Simulation summary

[rev-vdW-DF2] HCO adsorbed on Ir(111): net charge of the adsorbed species by Bader analysis = -0.25 e, change in work function due to adsorption of one adsorbate per 1.03 nm² = -0.30 eV, top harmonic vibrational frequency of the adsorbed species = 2911 cm-1
[RPBE//PBE0-D3(BJ)] the gas-phase reaction CH3CH(CH3)CHC(CH3)CH3 → Hdmpd + H2, Hdmpd: 2,4-dimethyl-1,3-pentadiene (remark: the same calculation in ωB97M-V missed its lab check on main-group barriers): activation enthalpy ΔH‡ at 298 K, one step = 237.1 kJ mol⁻¹
[ωB97M-V/C-PCM//B3LYP-D4] aqueous cleavage of the Si-N bond of SiH-NH at a corner of the cage Si4(NH)6, whose other corners bear H (a cluster model of silicon nitride) by water, associative pathway in pure water, 3 extra explicit H2O (remark: this method missed its lab check; the change with temperature is unreliable; ωB97M-V's Si-N barriers are far below those from measured etch rates): log10(k_Eyring/s⁻¹) per bond at 80 °C in pure water = -1.0, log10(k_Eyring/s⁻¹) per bond at 160 °C in pure water = 0.0
[CCSD(T)//ωB97X-D3(BJ)] the gas-phase abstraction BBr3 + SiH3 → BBr2 + SiH3Br (remark: the same calculation in ωB97M-V missed its lab check on activation energies; its basis overbinds saddles with such heavy atoms, so the barrier is probably too low): ΔH‡(298 K) relative to separated reactants on the doublet surface = 30.6 kJ mol⁻¹